With DFT (LDA), we obtain for polar orthorhombic (Pca21) Hf0.5Zr0.5O2 with Ga on 12.5% of the cation sites and compensating vacancies on 3.12% of the O sites ((001) film at -2% biaxial strain, one quasi-random Hf14Zr14Ga4O62 cell) (remark: not checked against measurements) an average low-frequency dielectric constant at constant strain of 25.8, a low-frequency dielectric constant along the growth direction at constant strain of 32.4, an average ion-clamped dielectric constant ε∞ of 5.19, a static dielectric constant along the long a axis at fixed strain of 20.9, a static dielectric constant along b at fixed strain of 24.1 and a κ along the polar axis c (static, fixed strain) of 32.4.